Computed values

When O-vacancy defect in an a-In-Zn-O film composition of In:Zn = 1:2 (atomic) (averaged over samples, Fermi level at E$_C$, chemical potential from ½O$_2$) is calculated with DD-PBE0 (remark: a learned potential made the glass; not checked against measurements), the formation energy at the most stable site (charge +2) is 2.22 eV and the formation energy at the most stable site (charge 0) is 2.43 eV.

We ran DFT-r2SCAN on orthorhombic WCoP [Pnma] (lattice parameters b < a < c) and found that its lattice constant a is 5.752 Å, its lattice constant b is 3.729 Å and its lattice constant c is 6.682 Å.

When the reaction O-H* + HfCp(NMe2)3 → O-Hf(C5H5)(NMe2)2* + HNMe2 (HfCp(NMe2)3 = (cyclopentadienyl)tris(dimethylamido)hafnium) at a full inhibitor layer of methanesulfonic acid (bound by MeSO3H + OH* → CH3SO3* + H2O; 3.4 per nm²), less one molecule per cell, on amorphous SiO$_2$ with 4.1 OH per 100 Å² of surface (1.45 nm² supercell) is calculated with optB88-vdW//r2SCAN+rVV10 (remark: not checked against measurements; an unconfirmed saddle; one patch of a glass that a learned potential made; the slab has a lower form), the transition-state energy (relative to the separated reactants) is -0.66 eV, the activation barrier (from the adsorbed state) is 0.38 eV and the shift of the transition-state energy by the inhibitor (inhibited less uninhibited surface, each at its best site) is 1.24 eV.

We ran HISS on a self-trapped-hole peroxide center with net charge +2 in amorphous In-Zn mixed oxide ([In]:[Zn] = 1:3) (on atoms within a few Å of an O site at the top of the valence band, originally bonded to Zn at 1.96 Å, Zn at 2.03 Å, In at 2.17 Å, In at 2.18 Å) (remark: a learned potential made the glass; not checked against measurements, and a related check on crystals missed; one site in one model) and found that its transition level below conduction band (+2/0) is 1.74 eV and its transition level above valence band (+2/0) is 1.22 eV.

When the gas-phase abstraction SiHCl3 + NH2 → SiCl3 + NH3 is calculated with r2SCAN-D4//ωB97X-D3(BJ), the reaction enthalpy at 298 K is -65.2 kJ/mol.

We ran a collision-limit estimate on ωB97M-V//PBE0-D3(BJ) on the gas-phase reaction PdMe2(cod) → PdMe2 + cod (cod: 1,5-cyclooctadiene) (remark: not checked against measurements) and found that its log10 of an upper bound on the high-pressure rate constant in s⁻¹ (200 °C) is 2.5, its log10 of an upper bound on the high-pressure rate constant in s⁻¹ (300 °C) is 5.4 and its log10 of an upper bound on the high-pressure rate constant in s⁻¹ (400 °C) is 7.5.

We ran CCSD(T) with measured sublimation enthalpies on the reaction Ru(dmbd)(CO)3(g) + 1/2 (CH3)3CNH2(g) → Ru(s) + 3/2 dmbd(g) + 3/2 CO2(g) + 1/2 HCN(g) (dmbd: 2,3-dimethylbutadiene) and found that its reaction enthalpy at 298 K is 0.85 eV.

When a substitutional manganese impurity in diamond cubic silicon [Fd$\bar{3}$m] (N↑ − N↓ equivalent to 3 μB at q = 0 and 4 μB at q = -1) is calculated with DFT-HSE06 (remark: may be a broken-symmetry spin state), the transition level above valence band (0/-1) is 0.62 eV and the transition level below conduction band (0/-1) is 0.52 eV. Measurements on Si (Fd-3m) find a defect level below the conduction band of 0.43 eV (for Mn, acceptor, substitutional Mn) and a defect level below the conduction band of 0.43 eV (for Mn, acceptor, substitutional).